Simulation summary

At the CCSD(T)//ωB97X-D3(BJ) level, the ionizing electron–B(SiH3) collision yielding SiH3⁺ + B + 2e in the gas phase (remark: not checked against measurements; a structure keeps a stray imaginary mode) shows an Eth (thermochemical, 0 K) of 10.62 eV.
At the DFT-r2SCAN level, an H atom (of a hydroxyl; nearest O at 0.986 and 1.80 Å; its O has Zn at 1.93 Å (which has 4 O), In at 2.08 Å (6 O)) at interstitial H (charge +1; as a hydroxyl; nearest metals Zn at 2.5 Å, In at 2.6 Å, Ga at 3.0 Å, In at 3.0 Å and In at 3.2 Å) in amorphous InGaZnO4 (remark: such values missed their lab check, which had only other elements; a learned potential made the glass; includes a lasting rearrangement of the glass) shows a ²H quadrupole coupling C_Q (eQV_zz/h) of 0.230 MHz and a ηQ of 0.09.
According to DFT-HSE06, an Al-vacancy complex in C [Fd-3m, no. 227] (charge-state-specific ground-state geometry) has a lowest eigenvalue of the elastic dipole tensor in charge state -2, with the Fermi level at the VBM (positive for lattice expansion) of -12.2 eV, an intermediate principal double-force moment of the defect (elastic dipole, positive = expansive), charge -2, Fermi level at the top of the valence band of 24.4 eV and a maximum eigenvalue of the elastic dipole tensor Pij for q = -2 and EF = E_VBM (positive = expansive) of 31.5 eV.
According to r2SCAN-D4/SMD//B3LYP-D4, HF2⁻-mediated Si–C bond scission in the SiCN model cluster Si(NH2)3-CH2SiH3 in water (extra explicit waters: 3, etchant: 1 M, mechanism: associative) (remark: this method missed its lab check; the change with temperature is unreliable; probably overstates the barrier, as another protonated group would leave first) has a log₁₀(k_TST/s⁻¹) per bond (80 °C, [etchant] = 1 M) of -4.3.
According to PBEsol + Boltzmann transport with a constant mean free path, the magnesium platinum phosphide MgPt5P [P4/mmm, no. 123] (geometry optimized at the r²SCAN level) (remark: not checked against measurements) has a transverse orbital magnetoresistance Δρ/ρ at Bλ = 100 T nm (averaged over three axes) of 1.3 %, a transverse orbital magnetoresistance Δρ/ρ at Bλ = 1000 T nm (averaged over three axes) of 28 %, a three-axis-averaged longitudinal orbital magnetoresistance at Bλ = 100 T·nm of 0.35 % and a three-axis-averaged longitudinal orbital magnetoresistance at Bλ = 1000 T·nm of 11 %.
At the DFT-PBEsol level, Ag_5/TiN(100) (clean surface) (before reaction with the surface) (remark: the same calculation in r2SCAN+rVV10 missed its lab check; a larger cell may hold a lower, longer shape) shows an energy of the heaped or upright form less the flat-lying form of 0.00 eV.
According to DFT-r2SCAN, an O atom (bonded to 3 Ga; to 1 In and 2 Ga without the defect; 3.34 Å from the defect) at an O vacancy (charge 0; the missing O was bonded to 3 In and 1 Ga; nearest metals Ga at 1.7 Å, In at 2.2 Å, In at 2.5 Å, In at 2.6 Å and Zn at 3.1 Å) in amorphous In-Ga-Zn oxide (In:Ga:Zn = 1:3:2) (remark: such values missed their lab check; a learned potential made the glass) has a nuclear quadrupole coupling constant C_Q of ¹⁷O of -3.20 MHz and a ηQ of 0.79.
At the RPBE ΔSCF on r2SCAN+rVV10 geometries level, a surface Mo atom (bonded to 2 O and 10 Mo, and to N of the adsorbate; 1.0 Å below the adsorbate-free surface's top heavy atom) beside intact adsorbed imidazole on Mo(110), with half a layer of O in threefold hollows (2×1) (coverage 0.89 per nm²) (remark: its lab check passed, but had no case like this; at best metastable, as a reacted form is lower) shows a Mo 3d5/2 core-level binding energy relative to EF (calibrated against one experimental peak) of 228.36 eV and a ΔEB(Mo 3d5/2) relative to the substrate line of 0.47 eV.
According to LAK + defect scattering theory, B on Si's site in TiSi2 [Cmcm] (the 4c Si site whose nearest neighbor is Si at 2.51 Å) (remark: not checked against measurements; may not be converged with the cell's size) has an average residual resistivity per at.% over crystal directions, dilute limit of 2.91 μΩ cm per at.%.
According to r2SCAN molecular dynamics, the recoil ejection of N from the surface of pristine AlN(10-10) (single trajectory, N bonded to 4 Al atoms of the slab and 0.84 Å lower than the highest atom, given 12.51 eV of kinetic energy along the outward normal, 0.93 nm² supercell, T = 0 K) has a spin moment inside the atomic spheres of the nitrogen at 4.18 fs of 0.00 μB, a spin moment inside the atomic spheres of the nitrogen at 8.67 fs of 0.00 μB, a spin moment inside the atomic spheres of the nitrogen at 12.77 fs of 0.00 μB, a spin moment inside the atomic spheres of the nitrogen at 18.54 fs of 0.96 μB, a spin moment inside the atomic spheres of the nitrogen at 25.34 fs of 1.14 μB and a spin moment inside the atomic spheres of the nitrogen at 32.28 fs of 1.28 μB.
According to DFT-r2SCAN, wz-GaN with a cation-site Lu concentration of 8.33% ((0001)-oriented film at -1% biaxial strain, single Ga44Lu4N48 special quasirandom structure, monodomain) (remark: the same calculation in r2SCAN+rVV10 missed its lab check) has a d33,f along the film normal of 2.19 pm/V.
According to optB88-vdW//rev-vdW-DF2, bond cleavage in Ta(CH3)3Cl* yielding Ta(CH3)3* + Cl* on ε-TaN(10-11) terminated by N atoms (remark: the same calculation in rev-vdW-DF2 missed its lab check) has an energy barrier for the surface reaction from the adsorbed initial state of 0.16 eV.